Calculated properties

Task: estimate the DD-PBE0 on HSE06 geometries result for the Sr<sub>La</sub>–Y<sub>La</sub> complex in hexagonal La<sub>2</sub>O<sub>3</sub> (charge 0, spin 1/2, about C1 symmetry) (remark: a lower, rearranged state exists).
Answer: total spin population on the La atoms 0.00 electrons, total spin population on the O atoms 1.02 electrons, total spin population on the Sr atoms -0.01 electrons and total spin population on the Y atoms -0.01 electrons

Q: What does HSE06 give for La<sub>Zr</sub> in zircon-type ZrSiO<sub>4</sub> (charge +1, spin 1, about C1 symmetry) (remark: the defect's images may have set the spin's place)?
A: The total spin population on the La atoms is 0.01 electrons, the total spin population on the O atoms is 2.06 electrons, the total spin population on the Si atoms is -0.03 electrons and the total spin population on the Zr atoms is -0.04 electrons.